[GGA-PBEsol] Mg6Zr2NbPb3 (C2/m): DOS within ~0.4 eV of EF = 0.551 states/eV per atom, arithmetic mean of the Voigt and Reuss shear moduli = 46.03 GPa, Hill Young's modulus EH = 113.8 GPa, Poisson's ratio (Voigt–Reuss–Hill average) = 0.237, longitudinal sound velocity vl (polycrystalline) = 4.411 km s⁻¹, transverse wave speed cT in a polycrystalline solid = 2.591 km s⁻¹
[r²SCAN+SOC] Ba1 La1 P2 Pd2 (No. 12): DOS within ~0.4 eV of EF = 0.278 states/eV per atom